Simulation summary

monoclinic Sr₄GeTeI₂ in No. 10, Ge-site As, 1 out of 4 by r2SCAN meta-GGA -> cell parameter a 8.265 Å, length of lattice vector b 4.716 Å, lattice constant c 8.303 Å, doped-site bond distance d_avg, averaged over the 6 nearest neighbours 3.116 Å, change in cell volume per atom -1.815 %
CsCl-type CoSi in Pm-3m, W substituting for Co, 1 in 16 by r2SCAN meta-GGA -> cell parameter a 2.783 Å, doped-site bond distance d_avg, averaged over the 8 nearest neighbours 2.471 Å, change in cell volume per atom 2.113 %
orthorhombic Al₄PAs₂Sb in No. 38, As-site N, 1 out of 12 by r2SCAN meta-GGA -> cell parameter a 4.022 Å, length of lattice vector b 8.060 Å, lattice constant c 11.39 Å, doped-site bond distance d_avg, averaged over the 4 nearest neighbours 2.020 Å, change in cell volume per atom -3.080 %
tetragonal titanium manganese oxide (TiMnO₄) in No. 119, Mn-site vanadium, 1 out of 5 by r2SCAN meta-GGA -> cell parameter a 3.756 Å, lattice constant c 9.334 Å, doped-site bond distance d_avg, averaged over the 6 nearest neighbours 1.883 Å, change in cell volume per atom 0.828 %
trigonal GeSb₄Se₄ in No. 164, Ge-site Bi, 1 out of 4 by r²SCAN+rVV10 -> cell parameter a 4.132 Å, lattice constant c 16.63 Å, doped-site bond distance d_avg, averaged over the 6 nearest neighbours 2.944 Å, change in cell volume per atom 0.854 %
tetragonal AuGeAs₂ in No. 122, Au-site Ga, 1 out of 8 by r2SCAN meta-GGA -> cell parameter a 5.817 Å, lattice constant c 11.19 Å, doped-site bond distance d_avg, averaged over the 4 nearest neighbours 2.509 Å, change in cell volume per atom -0.221 %
PdPtSn in P31m by r2SCAN meta-GGA -> cell parameter a 7.318 Å, lattice constant c 3.365 Å
orthorhombic CaGe₂O₅, O-site Se (site 4 of 4), 1 out of 20 by HSE06 hybrid DFT -> cell parameter a 7.496 Å, length of lattice vector b 8.441 Å, lattice constant c 5.829 Å, doped-site bond distance d_avg, averaged over the 2 nearest neighbours 2.298 Å, change in cell volume per atom 6.144 %
TaNi7 in P-6m2, Pd substituting for Ni (site 1 of 3), 1 in 21 by r2SCAN meta-GGA -> cell parameter a 5.069 Å, lattice constant c 4.101 Å, doped-site bond distance d_avg, averaged over the 12 nearest neighbours 2.563 Å, change in cell volume per atom 1.523 %
orthorhombic vanadium copper oxide (VCu₃O₆) in No. 36 by r2SCAN meta-GGA -> cell parameter a 7.927 Å, length of lattice vector b 11.88 Å, lattice constant c 5.306 Å, ρ 4.487 g cm⁻³, mean nearest-neighbour (NN) spacing 1.781 Å, shortest interatomic distance 1.660 Å
M-type TaLuO₄ in No. 15, Lu-site Pd, 1 out of 4 by HSE06 hybrid DFT -> cell parameter a 6.848 Å, length of lattice vector b 10.95 Å, lattice constant c 4.982 Å, doped-site bond distance d_avg, averaged over the 8 nearest neighbours 2.388 Å, change in cell volume per atom -0.355 %
rock-salt MgSe in No. 225, Mg-site Mo, 1 out of 27 by r2SCAN meta-GGA -> cell parameter a 5.478 Å, doped-site bond distance d_avg, averaged over the 6 nearest neighbours 2.694 Å, change in cell volume per atom 0.270 %